Simulation summary

RPBE//rev-vdW-DF2 run on reaction Ni(dmap)2* → Ni(dmap)* + dmap* on Al/Ni-terminated NiAl(110) precovered with 1.2 dmap per nm², 1.64 nm² cell, dmap: 1-dimethylamino-2-propoxide (remark: the layer has a lower arrangement that the search missed; the search may have missed a lower arrangement of the layer; DFT didn't follow the whole path; the reactant is unbound in this method, so this means little) finished: activation barrier from the adsorbed reactant = 0.04 eV
RPBE//r2SCAN+rVV10 run on I/Ir(100) with 3.4 I atoms nm⁻² adsorbed on the originally clean surface, reaction I(g) → I(surface), 1.18 nm^2 surface supercell (remark: r2SCAN+rVV10 missed its lab check) finished: mean reaction energy (from zero up to this coverage) = -2.67 eV